HSE06 gives YBiNi2O6 (space group R3) a calculated smallest direct gap of 2.38 eV and a calculated band gap in the presence of spin-orbit coupling of 2.27 eV.

r²SCAN gives Fe3InGe2 (space group P6/mmm) a heat of formation of 0.0 eV per atom.

r²SCAN gives LiCa2AtO6 (space group R-3) a shortest At–O bond length of 1.98 Å, a shortest Li–O bond length of 2.13 Å and a shortest Ca–O bond length of 2.32 Å.

r²SCAN predicts that Fe3NiAl4 (space group P2/m) has a max. atomic-sphere spin moment ms of 2.23 μB.

r²SCAN predicts that Sc4FeRu3 (space group I4/mmm) has a shortest Sc–Ru bond length of 2.73 Å and a shortest Sc–Fe bond length of 2.81 Å.

r²SCAN predicts that LaNiGe (space group P-6m2) has an elastic stiffness C11 of 138 GPa, an elastic stiffness C12 of 95.7 GPa, an elastic stiffness C13 of 61.3 GPa, an elastic stiffness C33 of 127 GPa and an elastic stiffness C44 of 25.4 GPa.

r²SCAN predicts that PdCu2Au (space group P4/mmm) has a shortest Cu–Au bond length of 2.65 Å and a shortest Pd–Cu bond length of 2.65 Å.

r²SCAN predicts that Ba2Ru3B5 (space group C2) has a volume of 15 Å^3/atom.

r2SCAN+rVV10 predicts that C15H12AgN3O3S (space group P-1) has an electron DOS mass mde of 7.3 m_e, a Nc at 300 K of 4.9e+20 per cm³, an energy separation to the next conduction band of 0.00 eV, an effective mass of holes of 15 m_e, a mh* (DOS) of 8.8 m_e and a valence-band effective DOS at 300 K of 6.6e+20 per cm³.

r²SCAN gives SrCa2Au4 (space group Immm) a rigidity modulus of 21.0 GPa, a Young's modulus (Y) of 56.0 GPa, a transverse contraction ratio of 0.33, a density of 8.88 g/cm^3, a B of 53.2 GPa and a Ranganathan–Ostoja-Starzewski anisotropy index of 0.62.

r2SCAN shifted to the HSE06 gap gives Rb2O2H2SeCl4 (space group Cmc21) a long-wavelength refractive index of 1.86, an ε_inf of 3.46, a refractive index n (λ = 589 nm) of 1.94, a long-wavelength birefringence of 0.267, a birefringence value (Δn) at λ = 589 nm of 0.336 and an Abbe coefficient of 14.

r2SCAN+rVV10 gives Cs3Tl3CdBr8 (space group R-3m) an E_above_hull of 68 meV per atom, a cohesive energy (E_coh) of 2.87 eV per atom, a density of 4.65 g/cm^3 and a formation energy per atom including spin-orbit coupling of -1.326 eV per atom.

r²SCAN predicts that Cr2Pd8Si (space group Immm) has a D(EF) of 0.67 per eV per atom.

r²SCAN gives PdPtAu (space group P3m1) a shortest Pd–Pt bond length of 2.78 Å and a NN Au–Au separation of 2.81 Å.

r2SCAN+U gives CaMo(PO4)2 (space group C2/m) an average Ca Bader charge of 1.70 e, an average Mo Bader charge of 2.49 e, an average P Bader charge of 3.88 e and an average O Bader charge of -1.49 e.

r²SCAN gives Hf2Zn3Al (space group Pmm2) a D(EF) of 0.40 per eV per atom.

r²SCAN predicts that BaCo2Si2 (space group I4/mmm) has an interband ε2 at 0.5 eV of 31, an interband ε2 at 0.75 eV of 26, an interband ε2 at 1 eV of 22, an interband ε2 at 1.25 eV of 26, an interband ε2 at 1.5 eV of 20 and an interband ε2 at 2 eV of 10.

r²SCAN gives Lu6Zn23 (space group Fm-3m) a real dielectric function ε1(633 nm) of -6.1 and an imaginary part of the relative permittivity at 633 nm of 25.

r²SCAN gives La2Pd4Ge3Sb (space group P-4m2) a La-5d N(EF) per eV per La atom of 0.79, a La-4f N(EF) per eV per La atom of 0.11, a Pd-4d N(EF) per eV per Pd atom of 0.33, a Ge-4s N(EF) per eV per Ge atom of 0.076, a Ge-4p N(EF) per eV per Ge atom of 0.55 and a Sb-5s N(EF) per eV per Sb atom of 0.076.

r²SCAN gives Mn4Co3Ru (space group Pmmm) a D(EF) of 0.76 per eV per atom.

r²SCAN predicts that Nd2Co7B3 (space group P6/mmm) (remark: 4f levels left out) has a calculated band gap of 0.0 eV.

r²SCAN gives Al2WO6 (space group P42/mnm) a principal component of the electric field gradient at the aluminum site of 0.29 ×10²¹ V/m², an EFG asymmetry parameter η at the Al site of 0.64, a magnitude of CQ(Al) of 1.04 MHz, a maximum aluminum nuclear quadrupole resonance (NQR) frequency of 0.292 MHz, a principal component of the electric field gradient at the tungsten site of -12.4 ×10²¹ V/m² and an EFG asymmetry parameter η at the W site of 0.75.

r²SCAN predicts that La3Rh7Au2 (space group R-3m) has a volume of 19 Å^3/atom.

r2SCAN+rVV10 predicts that YAgTeS (space group R-3m) has a shortest Y–S bond length of 2.69 Å and a shortest Ag–Te bond length of 2.83 Å.